Simulation summary

With DFT-r2SCAN, we obtain for a neutral O vacancy in MgAs2O6 [P-31m] (27-atom cell) a maximum host-atom displacement Δr_max of 0.137 Å. Calculations on a neutral O vacancy (site 2 of 7) in BaCuP2O7 [P-1] (44-atom cell) with DFT-HSE06 yield a maximum host-atom displacement Δr_max of 0.334 Å. Calculations on neutral interstitial Se in Cs2SeCl6 [Fm-3m] (36-atom simulation cell) with DFT-r2SCAN yield a maximum host-atom displacement Δr_max of 0.347 Å. Calculations on neutral interstitial As in CoPd5As [P4/mmm] (28-atom simulation cell) with DFT-PBEsol yield a maximum host-atom displacement Δr_max of 2.193 Å. With DFT-r2SCAN, we obtain for neutral interstitial Si in ordered Ge3.5Si3.5C [Cm] (32-atom simulation cell) a maximum host-atom displacement Δr_max of 1.749 Å. Calculations on a neutral H interstitial in UPd5Al2 [Fmmm] (32-atom cell) with DFT-PBEsol yield a maximum host-atom displacement Δr_max of 0.113 Å. With DFT-r2SCAN, we obtain for neutral interstitial Sn in ScCuSnS3 [P2_1/m] (36-atom simulation cell) a maximum host-atom displacement Δr_max of 4.318 Å. With DFT-r2SCAN, we obtain for a neutral vacant Si site (site 4 of 10) in Sn3GeSi10 [R3m] (42-atom simulation cell) a maximum host-atom displacement Δr_max of 1.886 Å. Calculations on neutral interstitial Te in La5Ge2Te [Fmmm] (32-atom simulation cell) with DFT-PBEsol yield a maximum host-atom displacement Δr_max of 1.159 Å. With DFT-PBEsol, we obtain for the neutral B interstitial in Y6Zn5Sn [Immm] (24-atom simulation cell) a maximum host-atom displacement Δr_max of 0.240 Å. Calculations on a neutral Ca vacancy (7-fold site) in Ca4Cu [P-1] (30-atom cell) with DFT-r2SCAN yield a maximum host-atom displacement Δr_max of 0.511 Å. Calculations on a neutral vacant Si site (next to 1 C) in SnSi3C [C2/m] (30-atom simulation cell) with DFT-PBEsol yield a maximum host-atom displacement Δr_max of 0.472 Å. With DFT-r2SCAN, we obtain for a neutral Ga interstitial in Ga4PAsSb2 [Amm2] (32-atom cell) a maximum host-atom displacement Δr_max of 0.195 Å. Calculations on a neutral Br vacancy (5-fold site) in K4GaBr5 [I4] (30-atom cell) with DFT-HSE06 yield a maximum host-atom displacement Δr_max of 0.370 Å. Calculations on the neutral O interstitial in MgY2Sn9 [P4/mmm] (24-atom simulation cell) with DFT-r2SCAN yield a maximum host-atom displacement Δr_max of 0.577 Å. With DFT-r2SCAN, we obtain for neutral interstitial Rb in RbKAlF5 [Pmmm] (32-atom simulation cell) a maximum host-atom displacement Δr_max of 0.522 Å.